Calculated properties

1. BCaNRu(100) slab (P4/nmm, #129), 7.1-Å-thick slab: v2-sregTM WF 3.69 eV
2. Au6Sn3Bi (Cmc21), (010) surface, 10.8 Å film: DFT-LDA WF 4.57 eV
3. BPd2(010) slab (Pnnm, #58), 10.2-Å-thick slab: HSEsol WF 4.61 eV
4. Ti3N (R-3c), (10-10) surface, 4.4 Å film: DFT-LDA WF 3.30 eV
5. CoRh(10-10) slab (P-3m1, #164), 9.0-Å-thick slab: r2SCAN meta-GGA (remark: doubtful) WF 4.67 eV
6. C4MoW3(100) slab (Imm2, #44), 4.3-Å-thick slab: r²SCAN+SOC WF 4.50 eV
7. gold(II) fluoride (AuF2) (Cmce, #64), nanosheet, 4 monolayers: r²SCAN+D4 WF 6.25 eV
8. NSSc4(010) slab (C2/m, #12), 6.7-Å-thick slab: r2SCAN meta-GGA WF 3.10 eV
9. AlAu4(010) slab (Cmmm, #65), 9.7-Å-thick slab: DFT (PBEsol) WF 5.12 eV
10. Au2CoZn5(100) slab (I4/mmm, #139), 7.9-Å-thick slab: HSEsol (remark: doubtful) WF 4.35 eV
11. Au8Sn(001) slab (I4/mmm, #139), 6.1-Å-thick slab: r2SCAN meta-GGA WF 4.83 eV
12. Ag5Al2 (I4/mmm), (110) surface, 6.5 Å film: r2SCAN meta-GGA WF 4.31 eV
13. Li4CuNCl2 (Immm), (100) surface, 5.4 Å film: r²SCAN+D3(BJ) WF 3.42 eV
14. Ta3W2Ru (P4/mmm), (101) surface, 12.1 Å film: HSE06 hybrid DFT WF 3.79 eV
15. Hf2CoCuGe2 (P3m1), (11-20) surface, 6.1 Å film: r2SCAN meta-GGA WF 4.30 eV
16. Co2Ga2Sr, (100)-cut slab, about 10 Å thick, with cadmium in place of the outermost gallium: DFT (PBEsol) WF 3.62 eV